Calculations on SrZn$_{3}$ in No. 63 with r²SCAN yield a states at the Fermi level per eV per atom of its element (Sr 4d) of 0.69 and a states at the Fermi level per eV per atom of its element (Zn 3d) of 0.006.

With r²SCAN, we obtain for MgNi$_{4}$As$_{2}$ in No. 136 an elastic constant (C11) of 179 GPa, an elastic constant (C12) of 132 GPa, an elastic constant (C13) of 124 GPa, an elastic constant (C33) of 242 GPa, an elastic constant (C44) of 50.3 GPa and an elastic constant (C66) of 53.7 GPa.

With r²SCAN+rVV10, we obtain for C10H11CoNO8 in P2_1, no. 4 a mean Bader charge (N) of -1.20 e, a mean Bader charge (H) of 0.37 e, a mean Bader charge (Co) of 1.43 e, a mean Bader charge (C) of 0.57 e and a mean Bader charge (O) of -1.26 e.

With r²SCAN, we obtain for TiNbZn2 in P4/mmm a volume of 15.5 Å³ per atom.

With r²SCAN+rVV10, we obtain for C$_{10}$H$_{14}$B$_{2}$CdCl$_{4}$N$_{2}$O$_{4}$ in No. 2 an electron effective mass of 5.20 electron masses.

With r²SCAN+rVV10, we obtain for TiNF in No. 59 a gap slope with pressure of -5.6 meV/GPa, a calculated gap slope with log volume of 0.29 eV, a calculated least direct gap slope with log volume of 0.26 eV and a hydrostatic bulk modulus of 52.9 GPa.

Calculations on RbTlHgCl4 in P21/m with r²SCAN+rVV10 yield a calculated least direct gap with spin-orbit coupling of 3.39 eV.

Calculations on Ni(BF$_{4}$)F in No. 15 with r²SCAN+U yield an elastic constant (C44) of 12.7 GPa, an elastic constant (C55) of 48.6 GPa, an elastic constant (C66) of 15.6 GPa, an elastic constant (C15) of 24.2 GPa, an elastic constant (C25) of -6.7 GPa and an elastic constant (C35) of -16.2 GPa.

With r²SCAN, we obtain for LaLuO3 in Pnma a hole mass (along a) of 1.4 m_e, a hole mass (along b) of 2.3 m_e and a hole mass (along c) of 2.7 m_e.

Calculations on CsBr$_{2}$F$_{7}$ in No. 14 with r²SCAN yield a hole mass (along b) of 15 m_e, a hole mass (at 7° from c) of 15 m_e and a hole mass (at 7° from the normal to the bc plane) of 42 m_e.

Calculations on CsAcMnS4 in P21/m with r²SCAN+rVV10 shifted to the HSE06 gap yield a refractive index at 589 nm (at 30° from c) of 2.45, a refractive index at 589 nm (at 29° from b) of 2.90 and a refractive index at 589 nm (at 32° from a) of 3.01.

With r²SCAN shifted to the HSE06 gap, we obtain for YAcO2S in P4mm a refractive index at long wavelengths of 2.05, an electronic permittivity of 4.18, a refractive index at 589 nm of 2.10, a birefringence at long wavelengths of 0.009, a birefringence at 589 nm of 0.009 and a Abbe number of 27.